First-principles data

DD-r2SCAN gives a substitutional B impurity complexed with interstitial F (B_{Si}–F_{i}) in diamond cubic Si (minimum-energy configuration at every charge state) a lowest eigenvalue of the elastic dipole tensor in charge state 0 (positive for lattice expansion) of -7.8 eV, a middle principal value of the elastic dipole tensor Pij at q = 0 (positive = expands the crystal) of -7.2 eV and a largest principal value of the elastic dipole tensor in charge state 0 (positive for lattice expansion) of 5.7 eV.
rev-vdW-DF2 predicts that the dissociation step *Al(CH3)I → *AlI + *CH3 on the (111) facet of Mo has a TS Al···C distance (bond cleavage) of 3.60 Å, a transition-state imaginary-mode wavenumber with immobile slab atoms, sign dropped of 103 cm-1, a q_ads(TS), net Bader charge of -0.27 e and a ΔZPE‡ (forward) of -0.03 eV.
LAK with a full core hole on r2SCAN geometries gives the O atom (of those within 4 Å) whose 1s level changes most at an O vacancy (charge +2) in InGaZnO4 in the amorphous phase (remark: such values missed their lab check; a learned potential made the glass; some sites include a lasting rearrangement of the glass) a mean O K-edge XAS centroid shift for the 6 sites bonded to 1 In and 2 Ga, relative to the same atom in the defect-free structure of -0.06 eV, a shift of the centroid of the O K-edge absorption (relative to the same atom without the defect, mean over the 6 sites where it's bonded to 1 In, 1 Ga and 1 Zn) of -0.06 eV, a shift of the centroid of the O K-edge absorption (relative to the same atom without the defect, mean over the 9 sites where it's bonded to 1 In, 1 Ga and 2 Zn) of -0.17 eV and a mean O K-edge XAS centroid shift for the 3 sites bonded to 1 In and 2 Zn, relative to the same atom in the defect-free structure of -0.24 eV.
HSE06 ΔSCF on r2SCAN+rVV10 geometries predicts that a surface Hf atom (bonded to 6 O, and to S of the adsorbate; 1.1 Å below the adsorbate-free surface's top heavy atom) beside intact adsorbed H2S on bare monoclinic HfO2(-111) (coverage 0.76 per nm²) (remark: its lab check passed, but had no case like this; its calibration, in a metal, may not carry over; at best metastable, as a reacted form is lower; less sure for a transition metal in a compound) has a BE(Hf 4f7/2) relative to E_vac of the surface prior to adsorption (single-line experimental calibration) of 21.79 eV.
r2SCAN+rVV10 predicts that the reaction O-H* + MoO2Cl2 → O-MoO2Cl* + HCl at a full inhibitor layer of (dimethylamino)trimethylsilane (bound by SiMe3(NMe2) + H* → SiC3H9* + C2H7N; 2.7 per nm²), less one molecule per cell, on a-Al2O3 (7.2 OH/nm²) (surface cell area 1.11 nm²) (remark: one patch of a glass that a learned potential made; the slab has a lower form) has a net Bader charge of the reacting O atom at the TS of -1.27 e, a net Bader charge of the reacting H atom at the TS of 0.54 e, a net Bader charge of the reacting Mo atom at the TS of 2.58 e and a net Bader charge of the reacting Cl atom at the TS of -0.64 e.
transition-state theory on HSE06-D3(BJ)//r2SCAN+rVV10 gives the etch step (*O)3SiCl + Cl2(g) → (*O)2SiCl2 + *OCl (Cl2 breaking the Si-O back bond) on a-SiO2 (4.1 OH/nm²) (scission of the 1.64 Å bond at the Si with starting bonds Si-O 1.61, 1.63, 1.64 Å and Si-Cl 2.01 Å, in-plane cell area 1.45 nm²) (remark: r2SCAN+rVV10 missed its lab check on barriers; a lower path may exist; one patch of a glass that a learned potential made; one site of one small amorphous model; the surface is metastable, as it has a lower form) a log10 reaction rate (s⁻¹ per free site, from gas, 1 Torr, 25 °C) of -43.8, a log10 reaction rate (s⁻¹ per free site, from gas, 1 Torr, 250 °C) of -23.9, a log10 reaction rate (s⁻¹ per free site, from gas, 1 Torr, 600 °C) of -13.2, a log10 of the rate constant in s⁻¹ for reaction from the adsorbed state at 25 °C of -41.9, a log10 of the rate constant in s⁻¹ for reaction from the adsorbed state at 250 °C of -18.8 and a log10 of the rate constant in s⁻¹ for reaction from the adsorbed state at 600 °C of -6.5.
rev-vdW-DF2//r2SCAN+rVV10 gives the reaction O-H* + Ru(EtCp)2 → O-Ru(EtCp)* + EtCpH (Ru(EtCp)2 = bis(ethylcyclopentadienyl)ruthenium) at a full inhibitor layer of butanethiol (bound by BuSH + OH* → C4H9S* + H2O; 2.7 per nm²), less one molecule per cell, on a-TiO2 (4.1 OH/nm²) (surface cell area 1.46 nm²) (remark: not checked against measurements; one patch of a glass that a learned potential made) a transition-state energy referenced to the reactants at infinite separation of 1.26 eV, an energy barrier with respect to the adsorbed state of 2.00 eV, a shift of the transition-state energy by the inhibitor, inhibited less uninhibited surface, each at its best site of 0.81 eV, a reaction energy from the separated reactants to the adsorbed products of -0.28 eV and an overall reaction energy, separated reactants to separated products of 1.25 eV.
r2SCAN+rVV10 gives polar o-HfO2 with 3.12% of the cations replaced by Ce (unstressed, disorder represented by a single Hf31CeO64 quasirandom cell) (remark: not checked against measurements) a B_VRH of 227 GPa and a Hill shear modulus, GH of 119 GPa.
r2SCAN meta-GGA gives an O atom (bonded to 1 Ga and 3 Zn; 3.30 Å from the defect) at interstitial H (charge -1; as a hydroxyl; nearest metals Ga at 2.3 Å, Ga at 2.5 Å, Ga at 2.6 Å, Zn at 3.1 Å and Zn at 3.1 Å) in amorphous Ga-Zn-O with Ga:Zn = 1:2 (remark: such values missed their lab check; a learned potential made the glass; metals trap two of the electrons, and in HSE06 such forms are almost never as stable as charge +1) a nuclear quadrupole coupling constant C_Q of ¹⁷O of 3.08 MHz and a ηQ of 0.47.
transition-state theory with Eckart tunneling on ωB97M-V//ωB97X-D3(BJ) predicts that the gas-phase protolysis SiCl(CH3)3 + HCOOH → Si(CH3)3(OCHO) + HCl (remark: this method missed its lab check on rates) has a log10 k at 100 °C (high-pressure limit, k in cm³ molecule⁻¹ s⁻¹) of -28.7, a log10 k at 200 °C (high-pressure limit, k in cm³ molecule⁻¹ s⁻¹) of -25.8, a log10 k at 300 °C (high-pressure limit, k in cm³ molecule⁻¹ s⁻¹) of -23.9 and a log10 k at 400 °C (high-pressure limit, k in cm³ molecule⁻¹ s⁻¹) of -22.5.
r2SCAN on r2SCAN+rVV10 geometries predicts that a C atom (bonded to H, 2 C and Hf; one of 10 alike) of intact adsorbed HfCp2Cl2 on bare Cu(111) (coverage 1.14 per nm²) has a Q_Bader of C (ground state) of -0.26 e, a final-state Bader charge of C, including the core-hole charge of -1.30 e, an adsorbate Bader electron gain in the core-hole state (overstates charge transfer) of 0.62 and a spread of the C 1s initial-state shifts across like atoms (highest minus lowest) of 0.23 eV.
optB88-vdW//rev-vdW-DF2 gives the cyclic adsorbate cyclo[CH2CH2CH2CH2CH2CH2] on a Rh(111) slab (remark: the same calculation in rev-vdW-DF2 missed its lab check) a binding energy to the surface (negative if bound) of -0.83 eV and a reaction energy of formation from gaseous CH4 and gaseous H2 of 3.00 eV.